Calculated properties

Calculations on Hf₂Ti₂BiSb (space group I4mm, no. 107) with PBEsol+DMFT yield a long-time d-shell moment in the paramagnet (maximum over sites) of 0.261 μ_B, a largest instantaneous d-shell magnetic moment of 1.673 μ_B and an effective mass enhancement of 1.233.
With PBEsol+DMFT, we obtain for Ni₂Se (space group Cmcm, no. 63) a long-time d-shell moment in the paramagnet (maximum over sites) of 0.170 μ_B, a largest instantaneous d-shell magnetic moment of 1.039 μ_B and an effective mass enhancement of 1.575.
With PBEsol+DMFT, we obtain for B2 RhHf a long-time d-shell moment in the paramagnet (maximum over sites) of 0.075 μ_B, a largest instantaneous d-shell magnetic moment of 1.229 μ_B and an effective mass enhancement of 1.070.
With PBEsol+DMFT, we obtain for Nb₂FeIr₃ (space group Cmmm, no. 65) a long-time d-shell moment in the paramagnet (maximum over sites) of 0.625 μ_B, a largest instantaneous d-shell magnetic moment of 1.948 μ_B and an effective mass enhancement of 1.424.
Calculations on Pb₂CoVO₆ (space group Fm3̄m, no. 225) (in the unit cell of Pb₂CoNbO₆) with PBEsol+DMFT yield a long-time d-shell moment in the paramagnet (maximum over sites) of 3.689 μ_B and a largest instantaneous d-shell magnetic moment of 3.731 μ_B.
Calculations on Co7Ag (space group Fmm2) with PBEsol+DMFT yield a long-time d-shell moment in the paramagnet (maximum over sites) of 0.922 μ_B, a largest instantaneous d-shell magnetic moment of 1.646 μ_B and an effective mass enhancement of 2.477.
With PBEsol+DMFT, we obtain for Ba₂SrFe₃O₉ (space group P3̄m1, no. 164) ([112̄0], [11̄00] shear strain component = +1.5%) a long-time d-shell moment in the paramagnet (maximum over sites) of 3.800 μ_B and a largest instantaneous d-shell magnetic moment of 3.953 μ_B.
With PBEsol+DMFT, we obtain for TiCo₂Ni (space group I4̄m2, no. 119) a long-time d-shell moment in the paramagnet (maximum over sites) of 0.666 μ_B, a largest instantaneous d-shell magnetic moment of 1.620 μ_B and an effective mass enhancement of 1.933.
With PBEsol+DMFT, we obtain for PdCo3Ni3 (space group R3m) a long-time d-shell moment in the paramagnet (maximum over sites) of 1.309 μ_B, a largest instantaneous d-shell magnetic moment of 1.789 μ_B and an effective mass enhancement of 2.754.
With PBEsol+DMFT, we obtain for ZrTiVS6 (space group Cm) (on the lattice of ZrTiVSe6) a long-time d-shell moment in the paramagnet (maximum over sites) of 1.081 μ_B, a largest instantaneous d-shell magnetic moment of 1.879 μ_B and an effective mass enhancement of 2.728.
Calculations on 1T''-VTe₂ with PBEsol+DMFT yield a long-time d-shell moment in the paramagnet (maximum over sites) of 0.876 μ_B, a largest instantaneous d-shell magnetic moment of 2.109 μ_B and an effective mass enhancement of 1.638.
Calculations on CaPdF₅ (space group Immm, no. 71) with PBEsol+DMFT yield a long-time d-shell moment in the paramagnet (maximum over sites) of 0.678 μ_B, a largest instantaneous d-shell magnetic moment of 1.187 μ_B and an effective mass enhancement of 2.327.
Calculations on MnNiF₆ (space group R3̄, no. 148) with PBEsol+DMFT yield a long-time d-shell moment in the paramagnet (maximum over sites) of 2.959 μ_B and a largest instantaneous d-shell magnetic moment of 3.080 μ_B.
With PBEsol+DMFT, we obtain for Mn2CuNiSe4 (space group P-42m) a long-time d-shell moment in the paramagnet (maximum over sites) of 3.623 μ_B and a largest instantaneous d-shell magnetic moment of 3.802 μ_B.
Calculations on VWAs₂ (space group Pmc2₁, no. 26) with PBEsol+DMFT yield a long-time d-shell moment in the paramagnet (maximum over sites) of 0.305 μ_B, a largest instantaneous d-shell magnetic moment of 1.893 μ_B and an effective mass enhancement of 1.226.
Calculations on YFeO₃ (space group P4mm, no. 99) with PBEsol+DMFT (remark: not the ground state) yield a long-time d-shell moment in the paramagnet (maximum over sites) of 4.657 μ_B and a largest instantaneous d-shell magnetic moment of 4.688 μ_B.